Calculations on a (100) slab of C$_7$H$_3$NO$_4$Pb in P2$_1$/c, No. 14 (top layer a half layer of H, then H) with r2SCAN+rVV10 yield a γ$_{surf}$ of 0.13 J m-2. With hybrid DFT (HSE06), we obtain for the Si-vacancy pair (Si$_{Zr}$–V$_{Zr}$) in monoclinic zirconium(IV) oxide a metastable (2-/1-) defect level above the top of the valence band of 1.87 eV, a metastable (2-/1-) defect level below the bottom of the conduction band of 3.34 eV, a metastable (3-/2-) defect level above the top of the valence band of 1.48 eV and a metastable (3-/2-) defect level below the bottom of the conduction band of 3.73 eV. With DFT (r2SCAN), we obtain for a substitutionally disordered alloy of BAs$_{0.031}$N$_{0.969}$ in F$\bar{4}$3m, No. 216 an E$_{form}$ of -1.17 eV per atom. With r2SCAN with HSE06 band edges, we obtain for substitutional Sc on the Be site (Sc$_{Be}$) in Be2 N3 P1 in Cmc2$_1$, No. 36 (remark: further charges may be stable) an emission bandwidth at 300 K for hole capture by a center of charge -1 of 0.91 eV. Calculations on a (10$\bar{1}$0) slab of Ir5 La1 in P6/mmm, No. 191 (top layer Ir, then 2 Ir and, on the other side, top layer LaIr, then Ir) with DFT (r2SCAN) yield a mean surface energy γ of 1.73 J m-2 and a mean tensile surface stress averaged over in-plane directions of 3.2 N/m. With DFT (r2SCAN), we obtain for a (001) slab of Nb2 Pd1 Ru1 Sn2 in I$\bar{4}$2d, No. 122 (top layer RuPd, then Nb$_2$Sn$_2$, from the bulk band edges) an ionization energy of 4.35 eV. Calculations on a neutral H vacancy (V$_{H}$) in C$_{10}$H$_{14}$Cl$_4$CoN$_4$ in C2/c, No. 15 (8f position, fractional coordinates 0.23, 0.41, 0.9, hydrogen-rich environment) with r2SCAN+rVV10 yield an unrelaxed formation energy E$_f$ of 2.46 eV. With hybrid DFT (HSE06), we obtain for the (110) surface of Sr2Ge3O8 in C2/m (ending in O over O and SrGe, from the bulk band edges) a CBM depth below vacuum of 2.62 eV. With hybrid DFT (HSE06), we obtain for Si vacancy in α-Si3N4 in P31c (site 6c at 0.08 0.51 0) (remark: further charges may be stable) an emission bandwidth at 300 K for hole capture by a center of charge -3 of 0.91 eV. With r2SCAN with HSE06 band edges, we obtain for substitutional Si on the N site (Si$_{N}$) in Ba3 N8 O6 P6 in P$\bar{3}$, No. 147 (Wyckoff position 6g (0.02, 0.33, 0.4)) an unpaired electron count at charge +3 of 0.00, an unpaired electron count at charge +2 of 1, an unpaired electron count at charge +1 of 0.00, an unpaired electron count at charge 0 of 1 and an unpaired electron count at charge -1 of 0.00. With DFT (r2SCAN), we obtain for a (021) slab of Al5 Ru6 W1 in Cmmm, No. 65 (top layer Ru, then Al, Ru, Al, Ru, Al, Ru and W and, on the other side, top layer Al, then Ru, Al, Ru and W) a mean surface energy γ of 2.99 J m-2 and a mean tensile surface stress averaged over in-plane directions of 2.1 N/m. With hybrid DFT (HSE06), we obtain for the Zr-vacancy pair (Zr$_{Si}$–V$_{Si}$) in α-quartz silicon(IV) oxide in P3$_2$21, No. 154 (remark: Zr_Si–v_Si(-2) can rearrange into a lower defect; Zr_Si–v_Si(-2) may not be converged; Zr_Si–v_Si can rearrange into a lower defect) a metastable (3-/2-) defect level above the top of the valence band of 6.21 eV and a metastable (3-/2-) defect level below the bottom of the conduction band of 1.57 eV. Calculations on a (100) slab of neptunium(IV) chloride in I4$_1$/amd, No. 141 (top layer Cl, then NpCl$_2$) with r2SCAN+rVV10 yield a γ$_{surf}$ of 0.22 J m-2. Calculations on a substitutionally disordered alloy of SnTe$_{0.259}$Se$_{1.741}$ in P$\bar{3}$m1, No. 164 with r2SCAN+rVV10 yield a mean atomic volume of 27.3 Å3/atom. Calculations on a dilute Ni dopant in zinc-blende mercury(II) telluride with r2SCAN+rVV10 (remark: it replaces Hg; with a chemical potential of -0.32 eV for the replaced atom) yield a solution enthalpy referenced to the pure solute element of 0.39 eV. Calculations on a (0001) slab of Dy1 In1 Mg1 in P$\bar{6}$2m, No. 189 (top layer Dy$_3$In, then Mg$_3$In$_2$) with DFT (r2SCAN) yield an E$_{vac}$ − E$_F$ of 3.55 eV.